First-principles data

otherwise Cl-passivated Si(001)-2×1 surface, reaction Si4H10(g) → Si2H5* + Si2H5* (dissociative adsorption) at the two atoms of one dimer (bare Si and bare Si), periodic surface cell, 2.36 nm² by r2SCAN+rVV10 (remark: not checked against measurements) -> ΔE_ads before reaction (negative if bound) -0.85 eV, reaction energy relative to the separated reactants -2.69 eV
a-SiO₂ surface, OH coverage 4.1 nm⁻², etch step (*O)3Si(OH) + FNO(g) → (*O)3SiF + OH(NO)(g) (FNO replacing OH), starting geometry around one Si atom: Si-O bonds of 1.59, 1.61, 1.64 and 1.65 Å, in a cell of 1.45 nm² by RPBE//r2SCAN+rVV10 (remark: not checked against measurements; one patch of a glass that a learned potential made; one site of one small amorphous model; the surface is metastable, as it has a lower form) -> adsorption energy of the reactant in the initial state, negative when bound -0.14 eV, ΔE_rxn (separated reactants → separated products) -0.51 eV, reaction energy to the adsorbed products, referenced to the separated reactants, excluding desorption -0.33 eV, E_des(product) -0.18 eV
4H-SiC(0001), with one OH on each top Si atom, reaction O-H* + SiMe3(NMe2) → O-SiMe3* + HNMe2 (first ligand exchange), periodic surface cell, 0.98 nm² by ωB97M-V//r2SCAN+rVV10 with a CCSD(T) cluster correction (remark: not checked against measurements; on the hexagonally stacked one of this polytype's two terraces) -> ΔE_ads before reaction (negative if bound) -0.66 eV, ΔE_rxn from the separated reactants to the separated products -0.52 eV, reaction energy to the adsorbed product state, referenced to the separated reactants, before desorption -1.14 eV, energy required to desorb the gaseous product 0.62 eV
otherwise H-covered Si(001)-2×1, reaction SiH2Cl2(g) → SiHCl2* + H* (dissociative adsorption; SiHCl2 goes to the Ge atom and H to the Si atom) at the two atoms of one dimer (bare Si and bare Ge), 2.36 nm² cell by HSE06-D3(BJ)//r2SCAN+rVV10 (remark: not checked against measurements) -> ΔE_ads before reaction (negative if bound) -0.52 eV, reaction energy relative to the separated reactants -2.36 eV
clean Ge(001)-(2×1) surface, reaction C2H2(g) → C2H2* (addition to dangling bonds; one C atom bonds to each site) at the two atoms of one dimer (bare Ge and bare Ge), periodic surface cell, 2.56 nm² by RPBE//r2SCAN+rVV10 (remark: not checked against measurements) -> ΔE_ads before reaction (negative if bound) 0.00 eV, reaction energy relative to the separated reactants -1.23 eV
amorphous Si₃N₄ functionalized with NH₂ (4.3/nm²) and NH (4.3/nm²), etch step (*N)3SiF + H2O(g) → (*N)2SiF(OH) + *NH (H2O breaking the Si-N back bond), site: Si, initial bonds: F 1.61 Å, N 1.74 Å, N 1.74 Å, N 1.75 Å, bond broken: 1.74 Å, cell area: 1.16 nm² by RPBE//r2SCAN+rVV10 (remark: not checked against measurements; one patch of a glass that a learned potential made; one site of one small amorphous model; the surface is metastable, as it has a lower form) -> energy of adsorption before reaction (negative = favourable) -0.18 eV